Computed values

We ran optB88-vdW on the (100) F1 Hf1 N1 surface in #31 (5.0 Å slab) and found that its ionization potential is 5.75 eV. We ran PBEsol on a thin film exposing the (100) face of silica (SiO2) (film thickness ~8 Å) and found that its ionization potential is 8.48 eV.